First-principles data

## Ba4Se6Zr (space group #167), point defect K_Ba
r2SCAN, against HSE06's band edges results
defect's acceptor level, above the valence-band top: 0.37 eV
defect's deepest level, from the nearer band edge: 0.37 eV
peak energy of the acceptor's emission: 1.43 eV
defect's classical barrier to capture: 0.99 eV

## wurtzite boron monoarsenide, point defect Be_B
a hydrogen-like model (on r2SCAN's band mass) results
remark: a hydrogen-like estimate
defect's acceptor level, above the valence-band top: 0.06 eV
defect's deepest level, from the nearer band edge: 0.06 eV

## Na2Y14RhO14I14Br5 (space group P-1), Ca on Y's site
r2SCAN, against HSE06's band edges results
defect's acceptor level, above the valence-band top: 0.46 eV
defect's deepest level, from the nearer band edge: 0.46 eV
peak energy of the acceptor's emission: 1.34 eV
defect's classical barrier to capture: 1.51 eV

## BaN8OSi6 (space group #44), point defect Ar_i
r2SCAN, against HSE06's band edges results
defect's acceptor level, above the valence-band top: 4.88 eV

## AlInS3 (space group #169), point defect Mg_Al
r2SCAN, against HSE06's band edges results
defect's acceptor level, above the valence-band top: 0.92 eV
defect's deepest level, from the nearer band edge: 0.92 eV

## LiBeB5As (space group Cmce), Ge on As's site
r2SCAN+rVV10, against HSE06's band edges results
defect's acceptor level, above the valence-band top: 0.89 eV
defect's deepest level, from the nearer band edge: 0.89 eV
peak energy of the acceptor's emission: 1.80 eV
defect's classical barrier to capture: 1.75 eV

## AlCuN4Si2 (space group #7), point defect Ni_Si
r2SCAN, against HSE06's band edges results
defect's acceptor level, above the valence-band top: 1.26 eV
depth of Ni's deepest level: 1.43 eV

## FGaO4W (space group #15), point defect H_i
r2SCAN, against HSE06's band edges results
defect's acceptor level, above the valence-band top: 4.62 eV
formation energy of interstitial H⁺ at the valence-band top, from H2 gas: -2.62 eV